Computed values

Al5NAs2Sb2 (Cm), pressure: 2 GPa | r²SCAN | volume: 22.3 Å³/atom
In2Ag2Te3S (C2) | GGA-PBEsol | energy of formation: -0.26 eV/atom
Pt2Hf2S3Se5 (P3m1), uniaxial strain ε = +2% along [1-100] | r2SCAN+D3(BJ) | volume: 22.6 Å³/atom
Pb2Sn2MgS5 (R3m) | r²SCAN (remark: doubtful: the gap is so narrow that the bands may be crossed or inverted) | computed band gap: 0.12 eV
Ga6Al2Se5S3 (P3m1), at 4 GPa | CAM-B3LYP | computed smallest direct gap: 5.028 eV
1T-TaTe2 (P-3m1) | r2SCAN+D3(BJ) | energy of formation: -0.38 eV/atom
CuGdF6 (R-3m) | GGA-PBEsol (remark: doubtful) | mean electron mass: 1.01 m_e
V2CaSrO7 (C2) | GGA-PBEsol | bulk modulus: 69 GPa
Hg6Sr2RaAs6 (P-31m), keeping the RaSr2Cd6As6 lattice | HSE06 | computed band gap: 0.00 eV
B6As5Sb (Cm), ε_biax = +2% in the (001) plane, all other strains zero | GFN1-xTB (tight binding) | computed smallest direct gap: 1.295 eV
MoW3O12 (I4mm), +2.4% strain along the [100] axis, no transverse cell relaxation | TASK | onset of strong absorption (10 per μm): 2.317 eV | reflectance at 589 nm: 23.57 % | refractive index at 589 nm: 2.858 | refractive index at 193 nm: 1.320 | extinction coefficient at 193 nm: 1.132
Ni5Pd4CoFe (Cm), (001) biaxial strain, ε = -3% | HSE06 | density of states within about 0.4 eV of the Fermi level: 0.343 states/eV per atom | spin polarisation near the Fermi level: -41.70 % | largest spin moment on one atom: 3.496 μB
ilmenite-type ZnSiO3, +3.6% strain along the [0001] axis, no transverse cell relaxation | HSE06 (remark: doubtful) | hole mass (harmonic mean over directions): 1.773 m_e
BaVCl6 (R-3) | LDA (remark: doubtful: it includes the strain energy of another functional's geometry) | energy of formation: -2.05 eV/atom
MoWO6 (P4mm) | r²SCAN | lattice constant a: 5.296 Å | lattice constant c: 4.013 Å | density: 5.545 g/cm³ | mean distance to the nearest neighbour: 1.811 Å | shortest distance from Mo to its first shell of neighbours: 1.707 Å | longest distance from Mo to its first shell of neighbours: 1.893 Å
GaSc2YN4 (Cm) | GGA-PBEsol | energy of formation: -1.48 eV/atom
MnRb2Br4 (Fmmm), uniaxial strain ε = +1% along [001] | HSE06 | net moment: 0.00 μB/atom
InCo6Fe5 (Immm), ε_biax = +1.6% in the (001) plane, all other strains zero | r²SCAN | net moment: 2.08 μB/atom
CuSbAs2 (I-42d) | GGA-PBEsol | density of states within about 0.2 eV of the Fermi level: 0.163 states/eV per atom
AgCaTeI (R-3m) | HSE06+D3 | computed smallest direct gap: 2.774 eV | hole mass (harmonic mean over directions): 0.523 m_e
AlAg4Sc5 (P4/mmm), (100) biaxial strain, ε = -0.75% | r2SCAN+SOC | density of states within about 0.2 eV of the Fermi level: 0.658 states/eV per atom
Ni2LaMgAs2 (P-3m1) | PET-OMat-S (machine-learned potential) (remark: without LO-TO splitting) | top optical phonon: 278 cm-1
Pb2AgCu3S4Se2 (P1) | PET-OMat-S (machine-learned potential) | energy of formation: -0.22 eV/atom
CaAgGa6 (P4/mmm), at 5 GPa | r²SCAN | lattice constant a: 4.387 Å | lattice constant c: 7.668 Å | density: 6.370 g/cm³ | mean distance to the nearest neighbour: 2.600 Å | mean distance from the Ag site to its 8 nearest neighbours: 2.585 Å
CoPd2NiSi4 (Pm) | WC | density of states within about 0.2 eV of the Fermi level: 0.270 states/eV per atom
Hg6TeS3Se2, two-dimensional (2D) nanosheet, biaxially strained in plane by +1.6% | LDA (remark: doubtful) | electron affinity: 5.25 eV
Co2Fe2Mn3 (R3m) | HSE06 | density of states within about 0.2 eV of the Fermi level: 0.899 states/eV per atom
LaAu4Sn3 (P4/mmm) | BLYP (remark: doubtful: it includes the strain energy of another functional's geometry) | energy of formation: -0.19 eV/atom
ZnCd6MgS8 (P-42m), pressure: 2 GPa | GW (G0W0 from r2SCAN) | computed band gap: 2.73 eV
Mo2IrCo (P4/mmm) | vdW-DF-cx | density of states within about 0.2 eV of the Fermi level: 0.596 states/eV per atom | mean Fermi velocity: 5.565 10⁵ m/s
Ba4Zn6TlSiSn8 (I-42m) | SOGGA (remark: doubtful) | density of states within about 0.4 eV of the Fermi level: 0.291 states/eV per atom
C4H5N3O5 (P-1), ε_biax = -3.6% in the (001) plane, all other strains zero | r2SCAN+D4 (remark: doubtful) | mean electron mass: 7.03 m_e